Simulation summary

hybrid DFT (HSE06) gives the Lu-F pair (LuHf–FO) in baddeleyite-type hafnium dioxide (charge -1, spin 1/2, on the O site with 3 Hf at a mean 2.08 Å, about C1 symmetry, nucleus: Hf with 7 O at 2.04 to 2.26 Å, 5.65 Å from the atom with the most spin) (remark: hardly checked against measurements for such a metal; the orbital term is left out, and may be large; the isotropic part lacks core polarization) a ¹⁷⁷Hf A-tensor eigenvalue of smallest magnitude of 16.8 MHz, a ¹⁷⁷Hf A-tensor eigenvalue of intermediate magnitude of 17.9 MHz and a hafnium-177 hyperfine interaction tensor eigenvalue farthest from zero of 18.4 MHz.

hybrid DFT (HSE06) predicts that the C-C pair (CO–CO) in ordered Hf$_{0.5}$Zr$_{0.5}$O$_2$ (space group No. 7) (polar orthorhombic phase, Hf and Zr in alternate (001) planes, charge +1, spin 1/2, on the O site with 2 Hf and 2 Zr at a mean 2.19 Å and the O site with 2 Hf and 2 Zr at a mean 2.19 Å, about C1 symmetry, nucleus: Hf with 7 O at 2.05 to 2.26 Å, 4.72 Å from the atom with the most spin) (remark: hardly checked against measurements for such a metal; this charge is never the stable one; the isotropic part lacks core polarization) has a ¹⁷⁷Hf A-tensor eigenvalue of smallest magnitude of 9.47 MHz, a ¹⁷⁷Hf A-tensor eigenvalue of intermediate magnitude of 9.61 MHz and a hafnium-177 hyperfine interaction tensor eigenvalue farthest from zero of 11.6 MHz.